DFT results

Sr2MnMoO6 [I4/m] by r2SCAN+U => average net Bader charge per Sr atom 1.64 e, average net Bader charge per Mn atom 1.58 e, average net Bader charge per Mo atom 2.89 e, average net Bader charge per O atom -1.29 e